Simulation summary

According to DFT-r2SCAN, Mg2CuAg5 in Pbam has a reflectance (λ = 450 nm) of 51 %, a reflectance (λ = 550 nm) of 84 %, a reflectance (λ = 633 nm) of 95 % and a reflectance (λ = 650 nm) of 95 %. At the DFT-r2SCAN level, HfAgAuZn in F-43m shows a reflectance (λ = 450 nm) of 41 %, a reflectance (λ = 550 nm) of 39 %, a reflectance (λ = 633 nm) of 56 % and a reflectance (λ = 650 nm) of 58 %. At the DFT-r2SCAN level, HfZr3Zn4 in P4/mmm, No. 123 shows a reflectance (λ = 450 nm) of 53 %, a reflectance (λ = 550 nm) of 57 %, a reflectance (λ = 633 nm) of 55 % and a reflectance (λ = 650 nm) of 54 %. At the DFT-r2SCAN level, MgPd5In4 in P4/mmm, No. 123 shows a reflectance (λ = 450 nm) of 39 %, a reflectance (λ = 550 nm) of 42 %, a reflectance (λ = 633 nm) of 62 % and a reflectance (λ = 650 nm) of 70 %.